compound; space group; method; result; experimental value
Al2O6TiY; P4/mmm, tetragonal; MACE-MPA-0 (machine-learned potential); "single-crystal elastic constant C44 75.59 GPa; VRH Poisson's ratio 0.281; polycrystalline longitudinal sound velocity 8.517 km/s; polycrystalline shear wave velocity 4.699 km/s; Debye temperature ΘD from the average sound velocity 725.2 K"; -
copper antimony disulphide; R-3m, rhombohedral; PET-OMAD-S (machine-learned potential); "single-crystal elastic constant C44 24.73 GPa; VRH Poisson's ratio 0.382; polycrystalline longitudinal sound velocity 4.472 km/s; polycrystalline shear wave velocity 1.954 km/s; Debye temperature ΘD from the average sound velocity 250.7 K"; CuSbS2 (Pnma): longitudinal speed of sound = 3.13 km/s (single crystal, ultrasound)
InSbSe2Te; R3m, rhombohedral; SevenNet-l3i5+D3(BJ) (machine-learned potential); single-crystal elastic constant C44 15.36 GPa; -
TlGaBi2; P4/mmm; PET-OMAD-S (machine-learned potential); "single-crystal elastic constant C44 11.36 GPa; VRH Poisson's ratio 0.401; polycrystalline longitudinal sound velocity 2.360 km/s; polycrystalline shear wave velocity 0.959 km/s; Debye temperature ΘD from the average sound velocity 106.9 K"; -